Simulation summary

When Fe4V3TiTa4 (space group P2/m) is calculated with PET-OMat-S (machine-learned potential), the volume per atom is 14.2 Å3/atom.
When a (010) slab of ZnCd2SeTe2 (space group Cm) (t_film = 8.8 Å) is calculated with HSE03, the computed energy band gap is 2.16 eV.